Co4MnMg (space group F-43m) by r2SCAN meta-GGA => ρ_calc 6.87 g/cm^3, energy above the convex hull of competing phases 35 meV atom⁻¹, cohesive energy Ec 4.01 eV per atom, DOS at EF 0.66 per eV per atom
SmPaO4 (space group I41/amd), no spin by r2SCAN meta-GGA => ρ_calc 9.25 g/cm^3
CoCs2Se2 (space group Ibam) by r2SCAN meta-GGA => ρ_calc 4.53 g/cm^3, energy above the convex hull of competing phases -47 meV atom⁻¹, cohesive energy Ec 3.24 eV per atom
MnThSi2 (space group Cmcm) by r2SCAN meta-GGA => ρ_calc 7.72 g/cm^3, energy above the convex hull of competing phases 5 meV atom⁻¹, cohesive energy Ec 5.25 eV per atom, DOS at EF 0.60 per eV per atom